DFT results

compound  space group  system  method  result  expt.
tetragonal yttrium dichloride  I4/mmm  -  PBE  ρ 3.28 g/cm3; decomposition energy (negative if stable) 149 meV per atom; energy of cohesion 4.31 eV per atom; DOS at the Fermi level 0.26 per eV per atom  -
NaHS  P21/m  -  PBE  ρ 1.76 g/cm3; decomposition energy (negative if stable) 21 meV per atom; energy of cohesion 2.82 eV per atom  NaHS (R-3m): density 1.79 g/cm³ (given as specific gravity)
orthorhombic Tl2Au4S3  Pmmn  -  r2SCAN  ρ 9.69 g/cm3; decomposition energy (negative if stable) -60 meV per atom; energy of cohesion 3.28 eV per atom  -
rhombohedral barium zinc tungstate  R-3m  -  PBEsol  ρ 7.53 g/cm3  -
Sr2NiWO6  I4/m  -  r²SCAN+U  ρ 6.94 g/cm3; decomposition energy (negative if stable) -33 meV per atom  Sr2NiWO6 (tetragonal double perovskite, I4/m): density 6.97 g/cm³ (powder, nanostructure, 292 K, X-ray density, nanocrystalline, 49 nm crystallites, XRD Rietveld refinement)
tetragonal ZnHfN2  I-42d  -  r2SCAN  ρ 8.40 g/cm3; decomposition energy (negative if stable) 86 meV per atom; energy of cohesion 5.44 eV per atom  -
monoclinic Sr3Ir2O9  C2  -  r²SCAN+rVV10  ρ 7.50 g/cm3; energy of cohesion 5.28 eV per atom  -
orthorhombic KNb(AsO4)2  Pnma  -  r²SCAN+rVV10  ρ 3.92 g/cm3; decomposition energy (negative if stable) 13 meV per atom; energy of cohesion 5.01 eV per atom  -
rhombohedral GeSbAsTe  R3m  -  vdW-DF3-opt2  ρ 6.10 g/cm3; DOS at the Fermi level 0.057 per eV per atom  -
monoclinic Pt3Si  -  -  r2SCAN  ρ 17.10 g/cm3; decomposition energy (negative if stable) 46 meV per atom; energy of cohesion 5.96 eV per atom; DOS at the Fermi level 0.16 per eV per atom  density 17.56 g/cm³ (α, low-temperature, GePt3 type)
Mg2Zn3S5  C2  -  r2SCAN  ρ 3.24 g/cm3; decomposition energy (negative if stable) 23 meV per atom; energy of cohesion 3.50 eV per atom  -
hexagonal Ba3ThSnS7  P6_3  -  r2SCAN  ρ 4.27 g/cm3; decomposition energy (negative if stable) 79 meV per atom; energy of cohesion 4.91 eV per atom  -
orthorhombic LiGdSiTe4  Pnma  -  r2SCAN  ρ 5.06 g/cm3; decomposition energy (negative if stable) 64 meV per atom; energy of cohesion 3.61 eV per atom  -
monoclinic Mg3OsH6  Cm  -  r2SCAN  ρ 4.45 g/cm3; decomposition energy (negative if stable) 68 meV per atom; energy of cohesion 3.02 eV per atom  -
hexagonal PaPtZn  P6_3/mmc  -  r2SCAN  ρ 14.34 g/cm3; decomposition energy (negative if stable) 14 meV per atom; energy of cohesion 5.25 eV per atom; DOS at the Fermi level 0.53 per eV per atom  -
tetragonal Sc3Co4Al  I4/mmm  -  r2SCAN  ρ 5.73 g/cm3; energy of cohesion 4.65 eV per atom; DOS at the Fermi level 0.294 per eV per atom  -
orthorhombic Cs2Te5  Cmcm  -  r2SCAN  ρ 4.92 g/cm3; decomposition energy (negative if stable) -15 meV per atom; energy of cohesion 2.50 eV per atom  -
tetragonal ZrCrSi  P4/nmm  nonmagnetic calculation  PBE  ρ 6.03 g/cm3; energy of cohesion 5.54 eV per atom; DOS at the Fermi level 0.98 per eV per atom  -
Tl3CuTe2  Pmn21  -  r²SCAN+rVV10  ρ 8.40 g/cm3; energy of cohesion 2.90 eV per atom; DOS at the Fermi level 0.012 per eV per atom  -
orthorhombic Na4HgAs2  Immm  -  r²SCAN+rVV10  ρ 3.51 g/cm3; decomposition energy (negative if stable) 121 meV per atom; energy of cohesion 2.00 eV per atom  -
rhombohedral KAu(CN)2  R-3  -  r2SCAN  ρ 3.58 g/cm3; decomposition energy (negative if stable) 114 meV per atom; energy of cohesion 4.98 eV per atom  density 3.45 g/cm³ (298 K)
orthorhombic Rb2Tl(BF4)3  Imm2  -  PBE  ρ 3.22 g/cm3; decomposition energy (negative if stable) 26 meV per atom; energy of cohesion 4.89 eV per atom  -
monoclinic Ac2O2Se  P2_1/m  -  PBE  ρ 7.61 g/cm3; decomposition energy (negative if stable) -109 meV per atom; energy of cohesion 6.28 eV per atom  -
monoclinic Cu2Hg(CN)4  Pm  -  r²SCAN+rVV10  ρ 4.09 g/cm3; decomposition energy (negative if stable) 512 meV per atom; energy of cohesion 4.87 eV per atom  -
CuGaS2  Pna21  -  r2SCAN  ρ 4.40 g/cm3; decomposition energy (negative if stable) 7 meV per atom; energy of cohesion 3.87 eV per atom  CuGaS2 (chalcopyrite, I-42d): density 4.35 g/cm³
tetragonal CrOsO4  P-42_1m  -  r²SCAN+U  ρ 8.15 g/cm3; DOS at the Fermi level 0.052 per eV per atom  -
tetragonal Cs2CrCl6  I4/mmm  -  r²SCAN+U+rVV10  ρ 3.43 g/cm3; decomposition energy (negative if stable) 56 meV per atom  -
tetragonal IrGa3  P4_2/mnm  -  r2SCAN  ρ 9.49 g/cm3; energy of cohesion 4.29 eV per atom  -
cubic Cs2InCrCl6  Fm-3m  -  r²SCAN+U  ρ 3.55 g/cm3  -
cubic VRu2As  Fm-3m  -  PBE  ρ 9.74 g/cm3; decomposition energy (negative if stable) 170 meV per atom; energy of cohesion 5.57 eV per atom; DOS at the Fermi level 1.42 per eV per atom  -
orthorhombic NiTa2SeS4  Cmcm  -  r²SCAN+rVV10  ρ 6.48 g/cm3; decomposition energy (negative if stable) 18 meV per atom; energy of cohesion 5.59 eV per atom  -
LuTeBr  Pmmn  -  r²SCAN+rVV10  ρ 6.44 g/cm3; decomposition energy (negative if stable) 22 meV per atom; energy of cohesion 4.61 eV per atom  -